Calculated properties

[DFT (r2SCAN)] FrPN2 (space group C2/c): electron effective mass mn* (density of states) = 0.36 m₀, CB effective density of states at 300 K = 5.5e+18 cm⁻³, spacing of the two lowest CBs = 1.14 eV, effective mass of holes = 2.2 m₀, density-of-states mass md* for holes = 6.1 m₀, effective density of states for holes at T = 300 K = 3.8e+20 cm⁻³
[hybrid DFT (HSE06)] PbSbF7 (space group P-1): calculated smallest direct band-gap energy Eg,dir = 5.59 eV, bandgap calculated with spin–orbit coupling (SOC) = 5.44 eV, calculated direct band gap with SOC = 5.51 eV
[DFT (r2SCAN)] Ti2WGa2 (space group No. 127): mean Bader charge on titanium atoms = 1.31 e, mean Bader charge on tungsten atoms = -0.51 e, mean Bader charge on gallium atoms = -1.05 e
[hybrid DFT (HSE06)] Sc2BiP (space group No. 194): bandgap calculated with spin–orbit coupling (SOC) = 0.00 eV
[r2SCAN+rVV10] La3Sb2S (space group No. 71): 5d orbital population per La atom (occupied states) = 2.0, 4f orbital population per La atom (occupied states) = 0.2, La 4f-band center vs. EF (occupied states) = -2.03 eV, 5s orbital population per Sb atom (occupied states) = 1.5, Sb 5s-band center vs. EF (occupied states) = -9.15 eV, 5p orbital population per Sb atom (occupied states) = 3.7
[DFT (r2SCAN)] LaTcNiSi2 (space group No. 119): Vzz at the La nucleus = -9.33 ×10²¹ V/m², EFG asymmetry parameter η at the La site = 0.00, La NQCC (absolute value) = 46.4 MHz, max. NQR freq. (La) = 9.95 MHz, Vzz at the Tc nucleus = -0.43 ×10²¹ V/m², EFG asymmetry parameter η at the Tc site = 0.00
[DFT (r2SCAN)] RhPt3 (space group No. 65): local magnetic moment on Rh = 0.80 μB
[r2SCAN+rVV10] CaLa2YSb4 (space group P2/m): ε2^inter(3 eV) = 9.1, ε2^inter(5 eV) = 8.5
[DFT (r2SCAN)] La5Pd5Ag2 (space group No. 12): spectral extent of optical hyperbolicity = 0.00 eV, mean ε2 over 800–2500 nm (interband only, no Drude term) = 32
[DFT (r2SCAN)] Sr2Au3InGa4 (space group No. 115): perceptual lightness L* = 84, redness (a*) = -6, CIELAB b* = 8, CIELAB chroma C* = 11
[DFT (r2SCAN)] Gd2RhGa4Ge2 (space group I4/mmm): 5d orbital population per Gd atom (occupied states) = 2.3, Gd 5d-band center vs. EF (occupied states) = -2.66 eV, 4f orbital population per Gd atom (occupied states) = 7.1, Gd 4f-band center vs. EF (occupied states) = -5.31 eV, 4d orbital population per Rh atom (occupied states) = 8.4, Rh 4d-band center vs. EF (occupied states) = -3.21 eV
[hybrid DFT (HSE06)] ordered TaTe0.5Se1.5 (space group No. 187): size of the largest magnetic moment inside any tantalum atomic sphere = 0.44 μB